DFT results

Ge2C3 in R3m, under biaxial strain of -3% in the (0001) plane / optB88-vdW (remark: doubtful) / N(E) within ~0.2 eV of EF 0.145 states/eV per atom
W2Se3Te in P3m1, -1.2% uniaxial strain along [1-100] / rev-vdW-DF2 / volume 22 Å³ per atom